Calculated properties

Formula, Symmetry, Theory, Direct absorption at 589 nm [per μm]
YSe2, P21/c, r²SCAN shifted to the HSE06 gap, 51
Cs3AuSi4, "Pmmn, orthorhombic", r²SCAN shifted to the HSE06 gap, 20